First-principles data

When AlZr₅ (#189) is calculated with r2SCAN, the density of states N(E) averaged over approximately E_F ± 0.4 eV is 0.863 states/eV per atom.

When a neutral W vacancy (8-fold site) in Ta2W3Mo2 (C2/m) (28-atom cell) is calculated with r2SCAN+D3(BJ)-ATM+SOC, the density of states N(E) averaged over approximately E_F ± 0.4 eV is 0.580 states/eV per atom.